With HSE06 hybrid DFT, we obtain for chalcopyrite CdSiAs2 (I-42d) a calculated E$_g$ of 1.3 eV. When CdSiAs2 (I-42d) is measured, the band gap is 1.6 eV (chalcopyrite, 298 K).
Calculations on tetragonal Al$_2$SeO$_6$ (P4$_2$/mnm) with an optimally tuned hybrid with spin-orbit coupling yield a calculated E$_g$ of 4.6 eV.